First-principles data

Crystal; Space group; System; Theory; Result
cesium sodium iron chloride double perovskite; -; +0.75% shear, axes [001] and [110]; MACE-MPA-0 (machine-learned potential); "strain energy 0.041 meV per atom; shearing stress 0.066 GPa"
In4N3As; P3m1, no. 156; uniaxial [0001] strain of -3.6%, laterally clamped; DFT (PBEsol); "strain energy 13.61 meV per atom; applied uniaxial stress (σ > 0 for tension) -6.694 GPa"
gamma-GaSe; R3m; +4.5% shear strain between [11-20] and [1-100]; PET-OMAD-S+D3(BJ) (machine-learned potential); "strain energy 5.098 meV per atom; shearing stress 1.584 GPa"
Al5As3Sb2; Imm2; +1% biaxial strain in the (001) plane; TM; "strain energy 1.453 meV per atom; mean in-plane stress (negative in compression) 0.925 GPa"
zinc oxide; -; (11-20) plane strained biaxially by +0.8%; PET-OMAD-S (machine-learned potential); "strain energy 0.813 meV per atom; mean in-plane stress (negative in compression) 1.412 GPa"
Ba2SrCu3O6; C2/m, no. 12; (100) plane strained biaxially by +2.4%; DFT (PBEsol); "strain energy 11.40 meV per atom; mean in-plane stress (negative in compression) 5.183 GPa"
SnGeSSe; R3m; +4.5% biaxial strain in the (0001) plane; MS0; "strain energy 24.64 meV per atom; mean in-plane stress (negative in compression) 3.769 GPa"
L21 TaFe2Al; -; biaxially strained by +2.4% in the (110) plane, cell otherwise fixed; MS2; "strain energy 23.02 meV per atom; mean in-plane stress (negative in compression) 12.41 GPa"